DFT results

Crystal; Symmetry; Case; Method; Result
TaCoTe2; No. 14; -; optB88-vdW; D(E) averaged from about 0.4 eV below to about 0.4 eV above E_F 0.715 states/eV per atom
Mn2Bi3; No. 167; -; HSE06; theoretical band gap 0.00 eV
CrAu8; No. 139; (100) surface plane, thickness t = 8.6 Å; PBEsol; net magnetic moment μ 0.45 μ_B/atom
Pb3ZnSTe2Se; No. 6; -; PBEsol; "reciprocal of the direction-averaged inverse hole effective mass 0.229 m_e; G_Hill 15.69 GPa; Young's modulus (Voigt–Reuss–Hill average) 40.44 GPa; highest Gamma-point phonon wavenumber of the calculated cell 218.0 cm^-1; formation energy referenced to the Amm2 phases of Pb3ZnSTe3 and Pb3ZnSSe3 12.49 meV per atom; Poisson's ratio (Voigt–Reuss–Hill average) 0.289"
CaPtPdIn; No. 216; (110) surface plane, thickness t = 9.4 Å; HSE06; D(E) averaged from about 0.2 eV below to about 0.2 eV above E_F 0.273 states/eV per atom
TiCo; No. 63; (001) surface plane, thickness t = 6.0 Å; PET-OMat-S (machine-learned potential); surface energy 2.08 J/m2
TaWS2Se2; No. 160; -; MN15-L; D(E) averaged from about 0.4 eV below to about 0.4 eV above E_F 0.344 states/eV per atom
CaPdSeO6; No. 149; (11-20) surface plane, thickness t = 10.0 Å; HISS; theoretical band gap 2.80 eV
Na5BrI4; No. 139; Te at the I position (Te_I) (site 2 of 2), 1 in every 12 substituted; LDA; "cell spin magnetic moment 1 μB; maximum atom-resolved spin moment 0.734 μB"
CsGdTe4; No. 125; -; HISS; maximum atom-resolved spin moment 7.098 μB
Ca3Sn2O7; Cmc21; N substituting for O (next to 2 Ca and 2 Sn), 1 in 14; r2SCAN; "cell spin magnetic moment 1 μB; maximum atom-resolved spin moment 0.585 μB"
CdZn5Te6; No. 146; neutral missing Te atom (v_Te) (site 3 of 4), supercell of 24 atoms; HSE06; "average nearest-neighbor outward relaxation at the defect site 0.009 Å; largest displacement of a host atom 1.450 Å"